formula, symmetry, case, functional, remark, result, experiment
SnHgCu₂Se₂Te₂, "Fmm2, No. 42", -1% uniaxial deformation along [010], DFT-PBEsol, -, DOS within ~0.2 eV of E_F 0.104 states/eV per atom; energy difference ΔE with respect to the unstrained lattice 0.416 meV atom⁻¹; axial stress under uniaxial loading (tensile positive) -0.524 GPa, -
Al₂Ti₅, "C2/m, No. 12", pressure: 12 GPa, hybrid DFT (HSE06), -, calculated bandgap 0.00 eV, -
AgLa2Y, P4mm, on the lattice of MgLa2Y, HISS+SOC, -, DOS within ~0.2 eV of E_F 1.127 states/eV per atom; avg. Fermi velocity v_F 3.029 10⁵ m/s, -
CuRuHfSi₂, "I4̄m2, No. 119", (001) in-plane biaxial strain of +1.5%, DFT (r2SCAN), -, calculated bandgap 0.00 eV, -
Al₃BP₃As, "Pmm2, No. 25", -, MACE-MPA-0 (machine-learned potential), -, bulk elastic modulus 89 GPa, -
AlGa₂P₃, "P3m1, No. 156", "+2% biaxial strain in (0001), no Poisson relaxation", mTASK, -, calculated min. direct gap 2.721 eV, -
Cu₂Cs₂Cl₂IBr, "Amm2, No. 38", +4.5% uniaxial deformation along [001], hybrid DFT (HSE06), -, cell length a 7.489 Å; b-axis lattice constant 4.375 Å; c lattice constant 16.46 Å; ρ 4.130 g/cm^3; mean nearest-neighbour distance 2.725 Å; smallest first-neighbour distance of cesium 3.485 Å, -
HgRu₃SiGe, "I4/mmm, No. 139", -, DFT-PBEsol, -, lowest zone-center optical phonon frequency (negative if imaginary) 47.79 cm^-1, -
AlNa₂F₅, "P4/mmm, No. 123", -, HSE06+BSE, -, lowest direct exciton binding energy 2.027 eV; lowest dipole-allowed exciton energy 6.664 eV; n(589 nm) with excitonic effects 1.382, -
α-quartz SiO2, P3221, -, EV93, -, calculated bandgap 6.44 eV, "band gap 9.0 eV (quartz, approximate)"
GaFe₂Y₂, "Immm, No. 71", in the Y₂Ru₂Ga lattice, DFT (r2SCAN), -, mean nearest-neighbour distance 2.689 Å; mean distance d_avg of the 10 nearest atoms from the Fe site 2.880 Å, -
ε-indium monoselenide, "P6̄m2, No. 187", pressure: 4 GPa, rev-vdW-DF2, -, volume 26.8 Å3/atom, -
AlBAs2, P-4m2, +0.75% biaxial strain in the (001) plane, DFT-PBEsol, without LO-TO splitting, highest phonon wavenumber at q = 0 (without LO–TO splitting) 614 cm^-1, -
HfLiCsF₆, "P312, No. 149", -, hybrid DFT (HSE06), -, calculated bandgap 9.14 eV, -
AlW₂C, "P6₃/mmc, No. 194", "-2.25% biaxial strain in (101̄0), no Poisson relaxation", DFT-PBEsol, -, DOS within ~0.2 eV of E_F 0.557 states/eV per atom; energy difference ΔE with respect to the unstrained lattice 24.15 meV atom⁻¹; average in-plane stress (σ_xx + σ_yy)/2 (tensile > 0) -13.95 GPa, -
Ca₅As₈, "C2/m, No. 12", -, DFT-PBEsol, -, volume 24.7 Å3/atom, -
ZnHgWO4, Cc, -, mTASK, -, m_e* 0.77 mₑ, -
anti-CdI2-type dititanium oxide, -, -, PET-MAD-S 1.6 (machine-learned potential), without LO-TO splitting, highest phonon wavenumber at q = 0 (without LO–TO splitting) 470 cm^-1, -
SrNb2O6, C2/m, -, AM05, -, formation energy per atom -2.92 eV per atom, -
Zn₂Cd₃MgSe₆, "P3m1, No. 156", -, PET-MAD-S 1.6 (machine-learned potential), -, lowest zone-center optical phonon frequency (negative if imaginary) 24.40 cm^-1; lattice thermal conductivity (κ_xx + κ_yy + κ_zz)/3 at 300 K 4.644 W/m-K; 300 K lattice thermal conductivity (LTC) transverse to the c axis 5.084 W/m-K; c-axis lattice thermal conductivity at 300 K 3.764 W/m-K; average lattice thermal conductivity of the isotopically pure crystal at 300 K 4.780 W/m-K, -
In₄As₃Bi, "Amm2, No. 38", -, DFT (LDA), -, volume 29.7 Å3/atom, -
RaSrSTe, R3m, +2% uniaxial strain along [0001], DFT (r2SCAN), -, static ε_r 12.2, -
Au₂Ti₂C, "R3̄m, No. 166", -, hybrid DFT (HSE06), -, calculated bandgap 0.00 eV, -
Al₂La₂S, "R3̄m, No. 166", -, mBEEF, -, volume 25.6 Å3/atom, -